PBEsol run on Sn3Pb4S4Se3 (space group Cm, monoclinic), antimony replacing sulfur (site 3 of 4), 1 in 12 finished: a-axis lattice constant = 7.249 Å, b-axis length = 4.201 Å, lattice constant c = 24.15 Å, mean dopant-site bond length (CN = 6) = 3.052 Å, relative change in volume per atom = 0.756 %
PBEsol run on Co9Fe (space group P-6m2, hexagonal), carbon replacing cobalt (site 2 of 5), 11.1% C finished: a-axis lattice constant = 2.497 Å, lattice constant c = 18.42 Å, mean dopant-site bond length (CN = 12) = 2.199 Å, relative change in volume per atom = -4.597 %
r2SCAN run on Mo7TaN8 (space group Cm, monoclinic), oxygen replacing nitrogen (site 5 of 6), 1 in 16 finished: a-axis lattice constant = 10.04 Å, b-axis length = 5.738 Å, lattice constant c = 5.658 Å, mean dopant-site bond length (CN = 6) = 2.245 Å, relative change in volume per atom = 0.106 %
r2SCAN+rVV10 run on MoTiSe2Te2 (space group P3m1, trigonal), iodine replacing tellurium (next to 3 Mo), 12.5% I finished: a-axis lattice constant = 3.524 Å, lattice constant c = 13.38 Å, mean dopant-site bond length (CN = 3) = 2.757 Å, relative change in volume per atom = -0.374 %
r2SCAN run on NiCa2O4 (space group Fd-3m, cubic) finished: a-axis lattice constant = 9.068 Å, ρ_calc = 3.614 g/cc, mean nearest-neighbour distance = 1.985 Å, average distance between Ni and its 4 nearest neighbours = 1.843 Å
PBEsol run on TlY3 (space group R-3m, rhombohedral), under +0.75% of biaxial strain in the (111) plane finished: a-axis lattice constant = 6.816 Å, lattice constant c = 8.251 Å
r2SCAN run on Zn3S2Se (space group P-4m2, tetragonal), tellurium replacing selenium, 1 in 8 finished: a-axis lattice constant = 3.894 Å, lattice constant c = 16.46 Å, mean dopant-site bond length (CN = 4) = 2.565 Å, relative change in volume per atom = 1.049 %
r2SCAN run on Ba2GeO2Te2 (space group P21/m, monoclinic) finished: a-axis lattice constant = 7.175 Å, b-axis length = 6.491 Å, lattice constant c = 8.331 Å